[DFT (r2SCAN)] LiCN (lithium cyanide) (space group Pnma), +3.6% [001]/[010] shear strain: electron effective mass = 1.08 mₑ
[rev-vdW-DF2] Na2PdBr6 (space group R-3): electron effective mass = 1.67 mₑ
[rev-vdW-DF2] Ga4Se3S (space group P63mc): electron effective mass = 0.13 mₑ
[hybrid DFT (HSE06)] Rb3TaSe4 (space group I-43m): electron effective mass = 0.86 mₑ
[GLLB-SC] BaNa2GeSSe3 (space group Cm), (001) plane strained biaxially by +2%, remaining dimensions unchanged: electron effective mass = 0.56 mₑ
[BEEF-vdW] MgPb4SSe4 (space group I4/m), P = 6 GPa: electron effective mass = 0.22 mₑ
[GLLB-SC] In5AlP6 (space group Pm), ε_biax = +0.75% in the (010) plane: electron effective mass = 0.10 mₑ
[v2-sregTM] CsMg2Cd2As3 (space group P4mm) (remark: doubtful): electron effective mass = 0.36 mₑ